Sr<sub>3</sub>Ag<sub>2</sub>Ge<sub>4</sub> [C2/m, no. 12] by r2SCAN meta-GGA => C46 -5.3 GPa
CrVTe<sub>4</sub> [C2/m, no. 12] by r2SCAN+rVV10 => C11 49.2 GPa, C12 32.4 GPa, C13 24.3 GPa, C22 79.9 GPa, C23 23.2 GPa, C33 77.5 GPa
V<sub>4</sub>OF<sub>11</sub> [P1, no. 1] by r2SCAN+U => C45 1.4 GPa, C46 0.6 GPa, C56 7.5 GPa
NdCo2Ge2 [No. 139] by r2SCAN meta-GGA => C11 211 GPa, C12 49.9 GPa, C13 81.7 GPa, C33 176 GPa, C44 82.3 GPa, C66 74.4 GPa
Y3Sc2S7 [C2/m] by r2SCAN meta-GGA => C46 3.2 GPa
AgIn<sub>3</sub>Se<sub>5</sub> [P1, no. 1] by r2SCAN+rVV10 => C44 13.3 GPa, C55 22.3 GPa, C66 24.1 GPa, C14 2.7 GPa, C15 1.2 GPa, C16 0.2 GPa
C15 CaPd2 [Fd-3m] by r2SCAN meta-GGA => C11 144 GPa, C12 85.4 GPa, C44 48.8 GPa
Ca<sub>5</sub>Al<sub>2</sub>Si<sub>2</sub>N<sub>8</sub> [Pbcn, no. 60] by r2SCAN meta-GGA => C44 85.5 GPa, C55 64.8 GPa, C66 86.3 GPa
Sc<sub>5</sub>Se<sub>4</sub>S [Immm, no. 71] by r2SCAN meta-GGA => C11 151 GPa, C12 28.9 GPa, C13 91.1 GPa, C22 211 GPa, C23 33.6 GPa, C33 148 GPa
Mo12Ge3Si [Pmmm] by r2SCAN meta-GGA => C44 115 GPa, C55 115 GPa, C66 115 GPa
PbO2 [I4/m] by r2SCAN meta-GGA => C16 -2.7 GPa
La<sub>2</sub>YIn<sub>3</sub>Te<sub>6</sub> [C2/m, no. 12] by r2SCAN+rVV10 => C46 12.4 GPa
defect chalcopyrite HgAl<sub>2</sub>Se<sub>4</sub> [I-4, no. 82] by r2SCAN meta-GGA => C11 55.9 GPa, C12 24.7 GPa, C13 32.1 GPa, C33 56.3 GPa, C44 30.5 GPa, C66 27.1 GPa
Mg6MnGa2 [Cm] by r2SCAN meta-GGA => C44 23.9 GPa, C55 27.0 GPa, C66 27.0 GPa, C15 5.6 GPa, C25 0.6 GPa, C35 3.6 GPa
Ga<sub>2</sub>CrS<sub>4</sub> [P-1, no. 2] by r2SCAN+rVV10 => C44 13.0 GPa, C55 13.6 GPa, C66 33.7 GPa, C14 -0.5 GPa, C15 0.0 GPa, C16 1.6 GPa
Cs<sub>3</sub>CdBr<sub>5</sub> [I4/mcm, no. 140] by r2SCAN+rVV10 => C11 20.6 GPa, C12 7.5 GPa, C13 11.6 GPa, C33 21.4 GPa, C44 11.0 GPa, C66 8.2 GPa
Gd<sub>4</sub>CoCd [F-43m, no. 216] by r2SCAN meta-GGA => C11 80.1 GPa, C12 34.8 GPa, C44 24.8 GPa
Ta<sub>3</sub>Ru<sub>5</sub> [Cmmm, no. 65] by r2SCAN meta-GGA => C44 170 GPa, C55 137 GPa, C66 142 GPa
TeSO<sub>5</sub> [P-1, no. 2] by r2SCAN+rVV10 => C45 2.1 GPa, C46 -10.3 GPa, C56 -0.6 GPa
kappa-phase Zr<sub>9</sub>Mo<sub>4</sub>Fe by r2SCAN meta-GGA => C11 164 GPa, C12 88.3 GPa, C13 101 GPa, C33 182 GPa, C44 32.5 GPa
Tl<sub>2</sub>PuO<sub>2</sub>Cl<sub>4</sub> [C2/m, no. 12] by r2SCAN+rVV10 => C46 1.4 GPa
Sr<sub>3</sub>TeO<sub>6</sub> [R-3, no. 148] by r2SCAN meta-GGA => C15 -7.8 GPa
La<sub>10</sub>In<sub>3</sub>As<sub>3</sub> [P-62m, no. 189] by r2SCAN meta-GGA => C11 91.8 GPa, C12 36.6 GPa, C13 32.9 GPa, C33 68.2 GPa, C44 26.1 GPa
Y<sub>2</sub>Rh<sub>3</sub>In [P-3m1, no. 164] by r2SCAN meta-GGA => C11 194 GPa, C12 105 GPa, C13 93.8 GPa, C33 202 GPa, C44 44.6 GPa, C14 5.2 GPa
Fe<sub>2</sub>Pd<sub>4</sub>Pt<sub>3</sub> [C2/m, no. 12] by r2SCAN meta-GGA => C44 97.0 GPa, C55 63.8 GPa, C66 97.3 GPa, C15 22.3 GPa, C25 3.1 GPa, C35 -33.9 GPa
Hf<sub>3</sub>ZrPt<sub>4</sub> [Pm, no. 6] by r2SCAN meta-GGA => C44 81.6 GPa, C55 38.1 GPa, C66 88.7 GPa, C15 -1.4 GPa, C25 0.8 GPa, C35 2.5 GPa
Ba13Ca2 [P-1] by r2SCAN meta-GGA => C11 17.3 GPa, C12 4.3 GPa, C13 5.0 GPa, C22 14.9 GPa, C23 6.6 GPa, C33 15.0 GPa
YCo<sub>5</sub>P<sub>3</sub> [Pnma, no. 62] by r2SCAN meta-GGA => C44 122 GPa, C55 115 GPa, C66 132 GPa
Rb<sub>2</sub>CdPb [Cmcm, no. 63] by r2SCAN meta-GGA => C44 12.6 GPa, C55 5.0 GPa, C66 3.3 GPa
La<sub>4</sub>IrPt<sub>3</sub> [Pmm2, no. 25] by r2SCAN meta-GGA => C44 37.0 GPa, C55 16.1 GPa, C66 29.4 GPa
C10H8N6 [P21] by r2SCAN+rVV10 => C44 24.5 GPa, C55 1.7 GPa, C66 5.6 GPa, C15 0.0 GPa, C25 1.1 GPa, C35 0.1 GPa
Na3BiMg2O6 [C2/m] by r2SCAN meta-GGA => C11 225 GPa, C12 62.0 GPa, C13 38.3 GPa, C22 225 GPa, C23 39.1 GPa, C33 178 GPa